## amorphous silicon nitride with excess silicon and 13 at.% incorporated H (SiN:H, simulated as Si52N56H16), reaction Si-Si + NH3 → Si-NH2 + H-Si of one molecule with one Si-Si bond, at one 2.36 Å bond picked as typical, with the attacked Si bonded to 1 H, 2 N and 1 Si, and the leaving Si to 3 N and 1 Si at angles of 104°, 107° and 116° to the bond, in the product
r²SCAN+rVV10 results
remark: the glass is a bond-switching model
distance of the leaving Si from the Si under attack: 3.39 Å
Si–N_mol distance at the attacked Si: 1.68 Å
distance between the N of the molecule and the transferred H: 2.44 Å
leaving Si–transferred H separation: 1.45 Å

## Si40C44H60 model of a-SiC:H at 42 at% H, reaction Si-Si + CH3OH → Si-OCH3 + H-Si of one molecule with one Si-Si bond, in the reacted configuration of a chosen 2.47 Å Si–Si bond whose attacked Si is bonded to 3 C and 1 Si and whose leaving Si is bonded to 3 C and 1 Si at 94°, 119° and 126° to it
r²SCAN+rVV10 results
remark: the glass is a bond-switching model
distance of the leaving Si from the Si under attack: 3.57 Å
Si–O_mol distance at the attacked Si: 1.68 Å
distance between the O of the molecule and the transferred H: 2.20 Å
leaving Si–transferred H separation: 1.49 Å